{"formula": "cubic titanium carbide (100) on a chalcopyrite-type CuPN2(101) substrate", "xc": "r2SCAN+rVV10", "shortest distance across [Å]": 1.43, "interface dipole [eV]": -0.345}
{"formula": "LaSi on AlGaSb2(001)", "xc": "r2SCAN with HSE06 band edges", "remark": "this method failed a lab check: a barrier's change between two contacts on one III–V crystal; this method failed a lab check: a barrier's change between two nitrides or other such compounds on Si or Ge", "electron barrier [eV]": 0.0903, "hole barrier [eV]": 0.758}
{"formula": "tetragonal pentaniobium trisilicide (101) on an orthorhombic Cu2SnTe3(121) substrate", "xc": "r2SCAN+rVV10", "work of separation [J/m²]": 2.54, "shortest distance across [Å]": 2.60, "contact potential [eV]": -1.17}
{"formula": "hexagonal gallium nitride (11-20) on a layered perovskite Ca3Ti2O7(110) substrate, coincidence cell 3", "xc": "r2SCAN+rVV10", "work of separation [J/m²]": 1.92, "shortest distance across [Å]": 1.85, "interface dipole [eV]": 1.06}
{"formula": "Pu6In2C", "sg": "Fm-3m", "xc": "r2SCAN", "bulk modulus [GPa]": 60}
{"formula": "cubic zinc sulfide (111)B/A-Nd2O3(0001) heterointerface, coincidence cell 2", "xc": "r2SCAN+rVV10 with HSE06 band edges", "remark": "4f levels left out", "valence offset (film less substrate) [eV]": 0.621, "conduction offset (film less substrate) [eV]": -1.25}
{"formula": "silver(111)/dimolybdenum nitride (001) interface", "xc": "r2SCAN+rVV10", "work of separation [J/m²]": 2.22, "work of adhesion (at most twice the metal's surface energy) [J/m²]": 2.22, "contact angle [degrees]": 37.8, "spacing [Å]": 2.39}
{"formula": "P42/nmc HfO2(100) on Pnma ScAlO3(100), fit 2", "xc": "r2SCAN+rVV10", "work of separation [J/m²]": 2.50, "shortest distance across [Å]": 1.92, "interface dipole [eV]": -0.216}